We ran DFT-r2SCAN on K3H2F (P-3m1, no. 164) and found that its volume per atom is 21 Å³/atom.
When a neutral missing selenium atom (VSe) in La3SeO3 (R-3, no. 148) (28-atom cell, chemical potentials of the pure elements) is calculated with r²SCAN+D4, the defect formation energy is 5.1 eV.